Simulation summary

Compound, Space group, System, Functional, Result
β-Ag2Te, -, -, DFT-HSE06, calculated direct band gap 0.75 eV
CaHg2In, Fm-3m, (110) facet, DFT-r2SCAN, "molecular CO2 adsorption energy (DFT, r2SCAN) -0.74 eV"